Calculated properties

[r2SCAN+rVV10 on rescaled r2SCAN geometries] Ti₃SiC₂ (titanium silicon carbide) in P6₃/mmc, H trapped at a vacancy of C (remark: not checked against measurements): log₁₀ cv for 50% H trapping at 100 °C (cv in vacancies per host atom) = -17.5, log₁₀ cv for 50% H trapping at 400 °C (cv in vacancies per host atom) = -9.7, log₁₀ cv for 50% H trapping at 800 °C (cv in vacancies per host atom) = -6.1